Calculated properties

crystal; symmetry; theory; remark; result
Nb2TiSnS4Se4; C2/m; r²SCAN+rVV10; -; "D_calc 5.089 g/cm3; average nearest-neighbor distance ⟨d_NN⟩ 2.535 Å; unit-cell parameter a 24.74 Å; b 3.518 Å; lattice parameter c 6.167 Å; conventional unit-cell parameter β 104.4 degrees"
Ge2TeSe2S4; C2/m; r²SCAN+rVV10; -; "D_calc 4.566 g/cm3; average nearest-neighbor distance ⟨d_NN⟩ 2.479 Å; unit-cell parameter a 15.74 Å; b 3.600 Å; lattice parameter c 7.405 Å; conventional unit-cell parameter β 104.3 degrees"
KAgF3; Pm-3m; r²SCAN; -; "D_calc 4.218 g/cm3; average nearest-neighbor distance ⟨d_NN⟩ 2.336 Å; unit-cell parameter a 4.314 Å; mean nearest-neighbour (NN) distance of potassium for a coordination number of 12 3.051 Å"
Sr3Zn3Cd2InGa6; C2; r²SCAN; -; "D_calc 6.154 g/cm3; average nearest-neighbor distance ⟨d_NN⟩ 2.740 Å; unit-cell parameter a 6.210 Å; b 11.31 Å; lattice parameter c 9.819 Å; conventional unit-cell parameter β 107.8 degrees"
Ga3FeN4; P-43m; r²SCAN; not the ground state; "D_calc 5.780 g/cm3; average nearest-neighbor distance ⟨d_NN⟩ 1.955 Å; unit-cell parameter a 4.518 Å; mean nearest-neighbour (NN) distance of gallium for a coordination number of 4 1.953 Å; mean nearest-neighbour (NN) distance of iron for a coordination number of 4 1.967 Å"
In2ZrTiF10; Cm; GGA-PBEsol; -; "D_calc 3.332 g/cm3; average nearest-neighbor distance ⟨d_NN⟩ 2.016 Å; unit-cell parameter a 10.00 Å; b 7.645 Å; lattice parameter c 8.071 Å; conventional unit-cell parameter β 115.5 degrees"
ZrTi3Au4In8; I4/mmm; r²SCAN; -; "D_calc 10.30 g/cm3; average nearest-neighbor distance ⟨d_NN⟩ 2.967 Å; unit-cell parameter a 8.698 Å; lattice parameter c 8.269 Å; mean nearest-neighbour (NN) distance of titanium for a coordination number of 12 3.016 Å; mean nearest-neighbour (NN) distance of zirconium for a coordination number of 12 3.054 Å"
SrBaCaNSb; Pmmm; r²SCAN; -; "D_calc 4.702 g/cm3; average nearest-neighbor distance ⟨d_NN⟩ 2.779 Å; mean nearest-neighbour (NN) distance of calcium for a coordination number of 2 2.461 Å; mean nearest-neighbour (NN) distance of barium for a coordination number of 2 2.724 Å"
V3CrMoAl; I4/mmm; r²SCAN; -; "D_calc 6.661 g/cm3; average nearest-neighbor distance ⟨d_NN⟩ 2.557 Å; unit-cell parameter a 4.307 Å; lattice parameter c 17.62 Å; mean nearest-neighbour (NN) distance of chromium for a coordination number of 8 2.577 Å; mean nearest-neighbour (NN) distance of molybdenum for a coordination number of 8 2.576 Å"
Ba4MgCd3; Im-3m; GGA-PBEsol; -; "D_calc 5.197 g/cm3; average nearest-neighbor distance ⟨d_NN⟩ 3.615 Å; unit-cell parameter a 8.349 Å; mean nearest-neighbour (NN) distance of magnesium for a coordination number of 8 3.615 Å; mean nearest-neighbour (NN) distance of cadmium for a coordination number of 8 3.615 Å"
PdTl2BrCl5; I4mm; HSE; -; "D_calc 5.043 g/cm3; average nearest-neighbor distance ⟨d_NN⟩ 2.603 Å; unit-cell parameter a 7.114 Å; lattice parameter c 10.05 Å; mean shortest distance from Cl to any other atom 2.314 Å; mean shortest distance from Br to any other atom 2.446 Å"
Na2RaSnSe4; I-42m; GGA-PBEsol; -; "D_calc 4.868 g/cm3; average nearest-neighbor distance ⟨d_NN⟩ 2.727 Å; unit-cell parameter a 7.607 Å; lattice parameter c 8.331 Å; mean nearest-neighbour (NN) distance of sodium for a coordination number of 4 2.831 Å"
Pb3Hg3SeS5; Cm; r²SCAN; -; "D_calc 7.232 g/cm3; average nearest-neighbor distance ⟨d_NN⟩ 2.615 Å; unit-cell parameter a 15.65 Å; b 4.244 Å; lattice parameter c 10.39 Å; conventional unit-cell parameter β 103.3 degrees"
In2B4SbAs5; Cm; GGA-PBEsol; -; "D_calc 5.738 g/cm3; average nearest-neighbor distance ⟨d_NN⟩ 2.197 Å; unit-cell parameter a 12.63 Å; b 3.289 Å; lattice parameter c 11.29 Å; conventional unit-cell parameter β 108.3 degrees"
TiAlCu3; R3m; GGA-PBEsol; -; "D_calc 6.785 g/cm3; average nearest-neighbor distance ⟨d_NN⟩ 2.480 Å; unit-cell parameter a 4.193 Å; lattice parameter c 12.80 Å; mean nearest-neighbour (NN) distance of copper for a coordination number of 12 2.690 Å; mean nearest-neighbour (NN) distance of aluminum for a coordination number of 12 2.694 Å"
Pb4CdSeSTe3; Cm; r²SCAN; -; "D_calc 7.734 g/cm3; average nearest-neighbor distance ⟨d_NN⟩ 3.008 Å; unit-cell parameter a 14.73 Å; b 4.432 Å; lattice parameter c 10.88 Å; conventional unit-cell parameter β 119.8 degrees"
SnSiGe2C4; I212121; HSE; -; "D_calc 5.729 g/cm3; average nearest-neighbor distance ⟨d_NN⟩ 1.959 Å; unit-cell parameter a 4.623 Å; b 4.634 Å; lattice parameter c 18.41 Å; mean nearest-neighbour (NN) distance of silicon for a coordination number of 4 1.899 Å"
ZrTiSiGeTe2; Pmm2; GGA-PBEsol; -; "D_calc 6.896 g/cm3; average nearest-neighbor distance ⟨d_NN⟩ 2.740 Å; mean nearest-neighbour (NN) distance of germanium for a coordination number of 8 2.684 Å; mean nearest-neighbour (NN) distance of silicon for a coordination number of 8 2.684 Å"
BaZn2Al2Ga3; Cm; r²SCAN; -; "D_calc 5.520 g/cm3; average nearest-neighbor distance ⟨d_NN⟩ 2.669 Å; unit-cell parameter a 12.50 Å; b 4.289 Å; lattice parameter c 7.200 Å; conventional unit-cell parameter β 124.1 degrees"
ZrNbIr10; C2/m; r²SCAN; -; "D_calc 19.59 g/cm3; average nearest-neighbor distance ⟨d_NN⟩ 2.717 Å; unit-cell parameter a 7.804 Å; b 7.798 Å; lattice parameter c 6.185 Å; conventional unit-cell parameter β 108.4 degrees"
MnFe4Co6Ge; Imm2; r²SCAN; -; "D_calc 8.433 g/cm3; average nearest-neighbor distance ⟨d_NN⟩ 2.450 Å; unit-cell parameter a 4.027 Å; b 5.697 Å; lattice parameter c 12.09 Å; mean nearest-neighbour (NN) distance of manganese for a coordination number of 8 2.480 Å"
Li2Si3GeAs6; P1; r²SCAN; -; "D_calc 3.925 g/cm3; average nearest-neighbor distance ⟨d_NN⟩ 2.358 Å; unit-cell parameter a 6.838 Å; b 6.845 Å; lattice parameter c 6.940 Å; mean nearest-neighbour (NN) distance of germanium for a coordination number of 4 2.447 Å"
Y2Ir6AlB3; P-6m2; r²SCAN; -; "D_calc 13.41 g/cm3; average nearest-neighbor distance ⟨d_NN⟩ 2.367 Å; unit-cell parameter a 5.462 Å; lattice parameter c 6.663 Å; mean nearest-neighbour (NN) distance of boron for a coordination number of 6 2.251 Å; mean nearest-neighbour (NN) distance of aluminum for a coordination number of 6 2.432 Å"
Lu3ScH4O4Se4; Cm; HSE; -; "D_calc 6.325 g/cm3; average nearest-neighbor distance ⟨d_NN⟩ 1.736 Å; unit-cell parameter a 11.15 Å; b 7.781 Å; lattice parameter c 6.501 Å; conventional unit-cell parameter β 117.3 degrees"
In3P2Sb; Cm; r²SCAN; -; "D_calc 5.105 g/cm3; average nearest-neighbor distance ⟨d_NN⟩ 2.603 Å; unit-cell parameter a 16.06 Å; b 4.316 Å; lattice parameter c 10.30 Å; conventional unit-cell parameter β 105.7 degrees"
HfTaIr6; Fm-3m; r²SCAN; -; "D_calc 20.82 g/cm3; average nearest-neighbor distance ⟨d_NN⟩ 2.773 Å; unit-cell parameter a 7.844 Å; mean nearest-neighbour (NN) distance of tantalum for a coordination number of 12 2.773 Å; mean nearest-neighbour (NN) distance of hafnium for a coordination number of 12 2.773 Å"
SrMgZn3O5; Cm; r²SCAN; -; "D_calc 5.645 g/cm3; average nearest-neighbor distance ⟨d_NN⟩ 2.116 Å; unit-cell parameter a 10.07 Å; b 3.096 Å; lattice parameter c 8.114 Å; conventional unit-cell parameter β 115.5 degrees"
In2AlGa3As4Sb2; P1; r²SCAN; -; "D_calc 5.259 g/cm3; average nearest-neighbor distance ⟨d_NN⟩ 2.517 Å; unit-cell parameter a 7.284 Å; b 7.311 Å; lattice parameter c 7.320 Å; mean nearest-neighbour (NN) distance of aluminum for a coordination number of 4 2.532 Å"
Pt2TeSe3; Pmc21; GGA-PBEsol; -; "D_calc 9.943 g/cm3; average nearest-neighbor distance ⟨d_NN⟩ 2.541 Å; unit-cell parameter a 3.851 Å; b 4.998 Å; lattice parameter c 13.10 Å; mean nearest-neighbour (NN) distance of tellurium for a coordination number of 3 2.671 Å"
Ba4La4SbAs3; Amm2; r²SCAN; -; "D_calc 5.751 g/cm3; average nearest-neighbor distance ⟨d_NN⟩ 3.320 Å; unit-cell parameter a 6.862 Å; b 6.870 Å; lattice parameter c 17.78 Å; mean nearest-neighbour (NN) distance of antimony for a coordination number of 9 3.488 Å"
CsTlCu2Ti2Se6; Pm; r²SCAN; -; "D_calc 5.772 g/cm3; average nearest-neighbor distance ⟨d_NN⟩ 2.624 Å; unit-cell parameter a 8.783 Å; b 3.793 Å; lattice parameter c 9.864 Å; conventional unit-cell parameter β 115.2 degrees"
YGaN2; P3121; HSE; -; "D_calc 5.665 g/cm3; average nearest-neighbor distance ⟨d_NN⟩ 2.002 Å; unit-cell parameter a 5.458 Å; lattice parameter c 6.361 Å; mean nearest-neighbour (NN) distance of yttrium for a coordination number of 4 2.318 Å"